First-principles data

HISS + one-dimensional multiphonon theory with HSE06 coupling gives a Cd_Ga-v_Ga pair in alpha-GaN (M_tot = 2 μ_B at q = -2, M_tot = 1 μ_B at q = -3) (remark: the pair isn't bound at some charges; such values missed their lab check badly, and real capture can be far faster) a direct multiphonon capture cross-section at 300 K (electron capture at charge -2) of 1.8e-22 cm².
HISS + one-dimensional multiphonon theory with HSE06 coupling predicts that a Sc_Si-C_i pair in 4H-SiC (Si_k site, net magnetic moment 0 μB when the charge is -1 and 1 μB when it is -2) (remark: such values missed their lab check badly, and real capture can be far faster) has a direct multiphonon capture cross-section at 300 K (electron capture at charge -1) of 2.7e-16 cm².
HISS + one-dimensional multiphonon theory with HSE06 coupling gives a Hf_Ga-v_Ga pair in monoclinic Ga2O3 (Ga sites with 4 O ligands, mean bond length 1.84 Å, and 4 O ligands, mean bond length 1.84 Å, net spin moment 1 μB when the charge is -1 and 0 μB when it is -2, metastable geometry at charge -1) (remark: it has rearranged away from the named sites; one charge is never the lowest (negative U); the host also self-traps holes; from an extrapolated curve; near or past the s-wave limit, so it only shows fast capture; such values missed their lab check badly, and real capture can be far faster) a direct multiphonon capture cross-section at 300 K (hole capture at charge -2) of 1.6e-14 cm².
HSE06 + one-dimensional multiphonon theory gives a C_Si-C_Si pair in beta-Si3N4 (spin magnetic moments of 1 and 0 μB in charge states -1 and -2, respectively, metastable in charge state -2) (remark: one charge is never the lowest (negative U); depends on where the coupling is taken; such values missed their lab check badly, and real capture can be far faster) a direct multiphonon capture cross-section at 300 K (electron capture at charge -1) of 8.3e-18 cm², a direct multiphonon capture cross-section at 150 K (electron capture at charge -1) of 1.1e-18 cm², a direct multiphonon capture cross-section at 450 K (electron capture at charge -1) of 2.4e-17 cm², a direct multiphonon capture coefficient at 300 K (electron capture at charge -1) of 1.1e-10 cm³/s and an activation energy of the capture cross-section near 300 K (electron capture at charge -1) of 0.07 eV.
DD-r²SCAN + one-dimensional multiphonon theory with HSE06 coupling gives a Si_Al-v_Al pair in wurtzite AlN (M_tot = 2 μ_B at q = 0, M_tot = 1 μ_B at q = -1) (remark: from an extrapolated curve; other routes probably dominate; such values missed their lab check badly, and real capture can be far faster) a direct multiphonon capture cross-section at 300 K (hole capture at charge -1) of 1.3e-21 cm².
HSE06 + one-dimensional multiphonon theory gives a Hf_In-v_O pair in bixbyite In2O3 [Ia-3] (In site with O coordination number 6 and average bond distance 2.19 Å, supercell moment 1 μB for charge +2, 0 μB for charge +1) (remark: the pair isn't bound at some charges; from an extrapolated curve; near or past the s-wave limit, so it only shows fast capture; such values missed their lab check badly, and real capture can be far faster) a direct multiphonon capture cross-section at 300 K (electron capture at charge +2) of 1.1e-12 cm², a direct multiphonon capture cross-section at 150 K (electron capture at charge +2) of 1.3e-12 cm², a direct multiphonon capture cross-section at 450 K (electron capture at charge +2) of 9.5e-13 cm², a direct multiphonon capture coefficient at 300 K (electron capture at charge +2) of 2.7e-05 cm³/s and an activation energy of the capture cross-section near 300 K (electron capture at charge +2) of -0.01 eV.
HSE06 + one-dimensional multiphonon theory predicts that a Ga_Al-H_i pair in α-Al2O3 (spin magnetic moments of 1 and 0 μB in charge states -2 and -3, respectively, metastable in charge state -2) (remark: it has rearranged away from the named sites; the pair isn't bound at some charges; such values missed their lab check badly, and real capture can be far faster) has a direct multiphonon capture cross-section at 300 K (electron capture at charge -2) of 5.7e-19 cm², a direct multiphonon capture cross-section at 150 K (electron capture at charge -2) of 2.5e-20 cm², a direct multiphonon capture cross-section at 450 K (electron capture at charge -2) of 3.1e-18 cm², a direct multiphonon capture coefficient at 300 K (electron capture at charge -2) of 1.1e-11 cm³/s and an activation energy of the capture cross-section near 300 K (electron capture at charge -2) of 0.11 eV.
r²SCAN + one-dimensional multiphonon theory with HSE06 coupling predicts that Mn on Zr's site in monoclinic ZrO2 [P21/c] (net spin 3 μB at charge 0 and 4 μB at charge -1) (remark: the host also self-traps holes; other routes probably dominate; depends on where the coupling is taken; such values missed their lab check badly, and real capture can be far faster) has a direct multiphonon capture cross-section at 300 K (hole capture at charge -1) of 6.3e-16 cm².